DFT results

Mg-doped m-HfO2 (P21/c), 6.25 cat% Mg, with 3.12% compensating O vacancies, εxx = εyy = +2% referred to the polar phase's (001) plane, this phase's own lowest-energy orientation, one SQS realization, Hf30Mg2O62
functional: r2SCAN+rVV10
volume per cation site: 34.25 Å³
mean in-plane stress (positive if tensile): 0.5 GPa